Simulation summary

## cubic ZrO$_2$ (111)/1L-SnS$_2$ interface
r2SCAN+rVV10 results
remark: an idealized interface; this method failed its lab check
inverse interfacial capacitance density in the optical limit: 5.4 m²/F
added EOT (electronic response only): 1.9 Å